| formula | case | method | remark | result |
|---|---|---|---|---|
| vapor-phase conversion of RhCl(PF₃)₂ and BH₃ into RhH(PF₃)₂ and BH₂Cl by exchange of ligands | - | PW6B95-D3(BJ)//ωB97X-D3(BJ) | not checked against measurements | reaction enthalpy at 298 K -5.5 kJ/mol |
| GaAs(110)–HfO₂ interface structure | mean line of the regular O atoms inside the amorphous HfO2 in a stack | PBEsol on HSE06 geometries | one small model of the interface | standard deviation over atoms of the initial-state O 1s shift 0.27 eV |